Computed values

crystal  system  method  remark  core-level Al 2p3/2 binding-energy shift (relative to the substrate's own line) [eV]  initial-state part of the Al 2p3/2 shift (relative to the substrate's own line) [eV]  final-state (screening) part of the Al 2p3/2 shift (relative to the substrate's own line) [eV]
clean (0001)-oriented α-Al2O3 surface  surface Al atom (bonded to 3 O, and to Cl of the adsorbate; 0.2 Å above the adsorbate-free surface's top heavy atom) beside intact adsorbed SiCl4, surface coverage 0.73 nm⁻²  r²SCAN ΔSCF on r²SCAN+rVV10 geometries  its lab check passed, but had no case like this; at best metastable, as a reacted form is lower  0.12  -0.19  0.31